First-principles data

According to HSE06, trigonal C5Si2TaW2 [No. 156] has a density of states within about 0.2 eV of the Fermi energy of 0.217 states/eV per atom.
According to BEEF-vdW, Nb4GaSi [I422] (on the lattice of Zr4GaSi) has a density of states within about 0.2 eV of the Fermi energy of 0.836 states/eV per atom.
According to r2SCAN, cubic Ca3InO [No. 221] (under 4 GPa) has a density of states within about 0.2 eV of the Fermi energy of 0.658 states/eV per atom, a direction-averaged ωp of 3.823 eV and a directionally averaged resistivity–mean free path product of 15.43 10⁻¹⁶ Ω m².
At the r2SCAN level, ScO2 [P-1] shows a density of states within about 0.2 eV of the Fermi energy of 0.313 states/eV per atom.
At the r2SCAN level, D019 Co3W [No. 194] (-3% [0001] uniaxial strain) shows a density of states within about 0.2 eV of the Fermi energy of 0.598 states/eV per atom, a spin polarization ratio near the Fermi energy of 3.23 %, a max. atomic spin moment ms of 0.515 μB, a strain-induced change in total energy of 11.79 meV per atom and a uniaxial stress (tension positive) of -11.23 GPa.
At the r2SCAN+SOC level, Ti4WPd3 [P4/mmm] shows a density of states within about 0.2 eV of the Fermi energy of 1.101 states/eV per atom.
According to TM, WB4 [P63/mmc] has a density of states within about 0.2 eV of the Fermi energy of 0.106 states/eV per atom.
At the r2SCAN level, V2Cr3 [I4/mmm] (+0.5% biaxial strain in the (110) plane) shows a density of states within about 0.2 eV of the Fermi energy of 0.650 states/eV per atom, a strain-induced change in total energy of 0.633 meV per atom and an average of the two in-plane principal stresses (tension taken as positive) of 1.637 GPa.
According to LDA, L12 AgPt3 [No. 221] (remark: doubtful) has a density of states within about 0.2 eV of the Fermi energy of 0.885 states/eV per atom.
According to r2SCAN+rVV10, CaSc2Te3 [P-3m1] has a density of states within about 0.2 eV of the Fermi energy of 0.447 states/eV per atom.
According to vdW-DF-cx, rhombohedral PbS2Te2Zn3 [No. 160] has a density of states within about 0.2 eV of the Fermi energy of 0.213 states/eV per atom.
According to HSE06, tetragonal In2La3Zn [No. 123] has a density of states within about 0.2 eV of the Fermi energy of 0.577 states/eV per atom, a shear modulus (VRH average) of 28.72 GPa, a Young's modulus (Voigt–Reuss–Hill average) of 72.04 GPa, an elastic stiffness c11 of 72.44 GPa, an elastic stiffness c12 of 35.01 GPa and an elastic stiffness c13 of 38.97 GPa.
At the PBEsol level, trigonal C2In2V3Zr [No. 156] shows a density of states within about 0.2 eV of the Fermi energy of 0.688 states/eV per atom, a shear modulus (VRH average) of 91.84 GPa, a Young's modulus (Voigt–Reuss–Hill average) of 228.1 GPa, an elastic stiffness c11 of 256.7 GPa, an elastic stiffness c12 of 67.41 GPa and an elastic stiffness c13 of 104.1 GPa.
At the HISS+SOC level, tetragonal B2Hf2W [No. 127] (using the Ta2WB2 cell parameters) shows a density of states within about 0.2 eV of the Fermi energy of 0.327 states/eV per atom.
According to TM, cubic InNiSn [No. 216] has a density of states within about 0.2 eV of the Fermi energy of 0.344 states/eV per atom and an average vF of 9.893 10⁵ m/s.
According to mBEEF, Ti3Mo2Co [P4/mmm] has a density of states within about 0.2 eV of the Fermi energy of 1.022 states/eV per atom, a spin polarization ratio near the Fermi energy of 6.17 % and a max. atomic spin moment ms of 1.243 μB.
At the PBEsol level, tetragonal Rh2RuTi [No. 123] (using the TiRuNi2 cell parameters) shows a density of states within about 0.2 eV of the Fermi energy of 0.972 states/eV per atom, an average vF of 4.313 10⁵ m/s, a direction-averaged ωp of 7.389 eV, a bare in-plane plasma frequency ωp,ab of 7.228 eV, a free-carrier plasma energy in the c direction of 7.700 eV and a directionally averaged resistivity–mean free path product of 5.007 10⁻¹⁶ Ω m².
At the SCAN level, TiNiCoAl [F-43m] (remark: doubtful: a missing or small moment may come from starting with too little spin, or none) shows a density of states within about 0.2 eV of the Fermi energy of 0.854 states/eV per atom and an average vF of 2.864 10⁵ m/s.
At the HSE06 level, LaIn2Al2 [I4/mmm] shows a density of states within about 0.2 eV of the Fermi energy of 0.478 states/eV per atom.
According to r2SCAN, TaNbN [P4/nmm] has a density of states within about 0.2 eV of the Fermi energy of 0.533 states/eV per atom.
According to optB86b-vdW, hexagonal ordered Sn0.5Ge0.5 [No. 187] (+1.5% [0001] uniaxial strain) has a density of states within about 0.2 eV of the Fermi energy of 0.063 states/eV per atom.
At the HSE06+D3(BJ) level, monoclinic S4Se2Ti3 [No. 12] (under 4 GPa) shows a density of states within about 0.2 eV of the Fermi energy of 0.089 states/eV per atom.
According to PBEsol, rhombohedral Co3GeRuSi3 [No. 146] has a density of states within about 0.2 eV of the Fermi energy of 0.603 states/eV per atom, a spin polarization ratio near the Fermi energy of -41.71 %, a shear modulus (VRH average) of 102.9 GPa, a Young's modulus (Voigt–Reuss–Hill average) of 267.4 GPa, an elastic stiffness c11 of 353.9 GPa and an elastic stiffness c12 of 147.0 GPa.
According to PBEsol, BaMgCu2P2 [P-3m1] (-1% biaxial strain in the (11-20) plane) has a density of states within about 0.2 eV of the Fermi energy of 0.103 states/eV per atom, a strain-induced change in total energy of 1.847 meV per atom and an average of the two in-plane principal stresses (tension taken as positive) of -1.671 GPa.
According to WC, tetragonal Al2NiPt [No. 123] (using the RuPtAl2 cell parameters) has a density of states within about 0.2 eV of the Fermi energy of 0.404 states/eV per atom, an average vF of 7.033 10⁵ m/s and a max. atomic spin moment ms of 0.000 μB.
According to mTASK, Zr2As [I4/mmm] (+1% uniaxial strain along [001]) has a density of states within about 0.2 eV of the Fermi energy of 0.501 states/eV per atom.
According to N12, cubic AlGeNi [No. 216] (under 16 GPa) has a density of states within about 0.2 eV of the Fermi energy of 0.296 states/eV per atom and an average vF of 9.880 10⁵ m/s.
At the PBEsol level, Sb4S5Te [C2/m] shows a density of states within about 0.2 eV of the Fermi energy of 0.058 states/eV per atom, a shear modulus (VRH average) of 9.95 GPa, a Young's modulus (Voigt–Reuss–Hill average) of 25.16 GPa, a Hill-averaged Poisson ratio of 0.264, a longitudinal acoustic velocity (polycrystalline average) of 2.821 km s⁻¹ and a speed of sound (shear waves, polycrystal) of 1.597 km s⁻¹.
At the MS1 level, Ti3AuN [Pm-3m] shows a density of states within about 0.2 eV of the Fermi energy of 0.717 states/eV per atom, a spin polarization ratio near the Fermi energy of 56.94 % and a max. atomic spin moment ms of 0.293 μB.
According to PBEsol, MgYCu3Ag [R3m] has a density of states within about 0.2 eV of the Fermi energy of 0.476 states/eV per atom, a shear modulus (VRH average) of 45.58 GPa, a Young's modulus (Voigt–Reuss–Hill average) of 119.0 GPa, an elastic stiffness c11 of 167.4 GPa, an elastic stiffness c12 of 67.25 GPa and an elastic stiffness c13 of 69.96 GPa.
According to HSE06, MgTi2Mo [P4/mmm] has a density of states within about 0.2 eV of the Fermi energy of 0.616 states/eV per atom and an average vF of 3.090 10⁵ m/s.
According to MS-PBEl, tetragonal HfHgTi [No. 129] has a density of states within about 0.2 eV of the Fermi energy of 1.024 states/eV per atom.